First-principles data

Calculations on the etch step *PtCl + *Cl → PtCl2(g) (the Pt is an adatom, and takes Cl from the terrace) on Pt(111) with 0.9 Cl/nm² on the terrace (1.07 nm² cell) with RPBE//r2SCAN+rVV10 (remark: not checked against measurements; its electronic state is in doubt; the open-shell product is less sure) yield a reaction energy (to the separated products) of 1.83 eV, a desorption energy of the gaseous product of 1.83 eV and a desorption energy of the gaseous product (from its lowest adsorbed form found) of 1.86 eV.